DFT results

PBEsol on r2SCAN geometries gives the model's only Zr atom bonded to five O in the amorphous ZrO2 in a stack of amorphous ZrO₂ film with TiN(001) top and bottom electrodes and 5.2 × 10¹⁴ cm⁻² of extra oxygen (remark: atoms' shifts narrowly missed their lab check; one small model of the interface; the shift's zero is unsure by a few tenths of an eV) an initial-state Zr 3d binding-energy shift (relative to the mean line 3 to 5.5 Å from the metal in the amorphous ZrO2) of 0.05 eV.